Simulation summary

r²SCAN run on Cu7Au5 [P4/mmm], (113) facet finished: γ_surf = 1.17 J/m^2
r²SCAN run on InO [Pbca], (011) facet (remark: perhaps lowered by a distortion) finished: γ_surf = 0.95 J/m^2